AuK2I5 [C2/m] was studied in mBEEF, where its mean electron effective mass equals 0.19 electron masses.
GeGaSbSe [P3m1] was studied in optB86b-vdW (remark: doubtful: it relaxed to a cell whose proportions differ from the given one's by over 8%), where its mean electron effective mass equals 0.17 electron masses.
Ge3As2P [C2/m] was studied in r2SCAN+D3(BJ) (remark: doubtful), where its mean electron effective mass equals 0.40 electron masses.
Within PBEsol, BaSr2TeS2 [Cc] (remark: doubtful) is found to have a mean electron effective mass of 0.40 electron masses.
Within r²SCAN, ordered Sn2.5Ge0.5N4 [R-3m] is found to have a mean electron effective mass of 0.12 electron masses.
TiMg2GeN4 [Pmn21] was studied in MN15-L, where its mean electron effective mass equals 1.18 electron masses.
ZrCu2SSeTe [C2/m] was studied in r2SCAN+rVV10, where its mean electron effective mass equals 0.97 electron masses.
Within LDA, Sn3Zr2Se10 [C2/m] is found to have a mean electron effective mass of 0.72 electron masses.
CaCs2ClI3 [Immm] was studied in PBEsol, where its mean electron effective mass equals 0.33 electron masses.
Bi2As2Se3O4 [Amm2] was studied in SCAN+rVV10 (remark: doubtful: the gap is so narrow that the bands may be inverted), where its mean electron effective mass equals 0.35 electron masses.
KRb3C4O4 [Amm2] was studied in r²SCAN, where its mean electron effective mass equals 0.63 electron masses.
Within r2SCAN+D3(BJ)-ATM+SOC, Mo3S2Se3Te [Cm] (remark: doubtful) is found to have a mean electron effective mass of 0.64 electron masses.
Within PBEsol, Li4Rb3KTe4 [I4mm] is found to have a mean electron effective mass of 0.23 electron masses.
TlBeBr3 [C2/m] was studied in r2SCAN+rVV10, where its mean electron effective mass equals 0.49 electron masses.
A free-standing 2D crystal of Ga5InTe4S2 [Cm] (1 monolayer) was studied in BEEF-vdW, where its mean electron effective mass equals 0.32 electron masses.
Within r²SCAN, PtHfCa4O8 [P2/m] is found to have a mean electron effective mass of 1.33 electron masses.